Calculated properties

formula  space group  system  method  result
AgCu2PS4  Pmn21, #31  substitutional Cl impurity at the S site, site 4b at 0.22 0.66 0.63  r²SCAN with HSE06 band edges  E_ZPL (electron capture, initial charge 0) 1.31 eV; Franck–Condon shift for electron capture at charge 0 0.58 eV; average phonon energy ⟨ħω⟩ for electron trapping at a defect of charge 0 30 meV; configuration-coordinate crossing-point barrier for electron capture by the 0 charge state 0.24 eV; emission maximum assuming radiative electron capture by a center of charge 0 0.74 eV; emission FWHM at 300 K for electron capture in charge state 0 0.43 eV
MnFe14Ga(010)  Cmmm, #65  terminated by 8 Fe over MnFe6Ga and, on the other side, terminated by MnFe6Ga over 8 Fe  r²SCAN  surface energy averaged over both terminations 2.29 J m-2; mean direction-averaged surface stress (tensile positive) 1.2 N/m